{"formula": "anatase TiO2", "sg": "I41/amd", "case": "(100) surface, 3.8 Å film", "xc": "optB88-vdW", "calculated Eg (direct) [eV]": 3.030, "measured": "bulk TiO2 (anatase, I41/amd): smallest direct gap = 3.5 eV"}